When an O atom (bonded to 2 In and 1 Ga at 1.84 to 2.20 Å) (the lower in coupling of 2 such) in amorphous In-Ga mixed oxide with a molar In-to-Ga ratio of 1:1 (defect-free quenched configuration #2) is calculated with r²SCAN with semicore states (remark: such values missed their lab check; a learned potential made the glass), the oxygen-17 quadrupolar coupling C_Q is 4.82 MHz.
We ran LAK on r²SCAN geometries on an O atom (of a hydroxyl; neighbours Ga at 1.87 Å (which has 4 O), In at 2.21 Å (6 O); H at 0.991 Å; 0.99 Å from the defect) at interstitial H (charge +1; as a hydroxyl; nearest metals Ga at 2.4 Å, Ga at 2.5 Å, In at 2.5 Å, In at 2.6 Å and Zn at 3.3 Å) in InGaZnO₄ in the amorphous phase (remark: such values missed their lab check; a learned potential made the glass) and found that its oxygen-17 quadrupolar coupling C_Q is 6.54 MHz and its η_Q is 0.75.
When an O atom (bonded to 2 In and 1 Ga; to 2 In and 2 Ga without the defect; 3.26 Å from the defect) at an O vacancy (charge 0; the missing O was bonded to 1 In, 1 Ga and 1 Zn; nearest metals Zn at 1.5 Å, Ga at 1.7 Å, In at 2.1 Å, Ga at 2.9 Å and Zn at 3.5 Å) in amorphous indium gallium zinc oxide with an atomic ratio of In:Ga:Zn = 2:1:1 is calculated with HSE06 on r²SCAN geometries (remark: such values missed their lab check; a learned potential made the glass), the oxygen-17 quadrupolar coupling C_Q is -4.19 MHz.
We ran r²SCAN on an O atom (bonded to 2 Ga and 1 Zn; 3.46 Å from the defect) at interstitial H (charge -1; as a hydroxyl; nearest metals Ga at 2.4 Å, Ga at 2.5 Å, Zn at 2.5 Å, Ga at 2.7 Å and Ga at 2.9 Å) in amorphous Ga-Zn oxide (Ga:Zn = 1:1) (remark: such values missed their lab check; a learned potential made the glass; metals trap two of the electrons, and in HSE06 such forms are almost never as stable as charge +1; includes a lasting rearrangement of the glass) and found that its oxygen-17 quadrupolar coupling C_Q is 4.16 MHz and its η_Q is 0.35.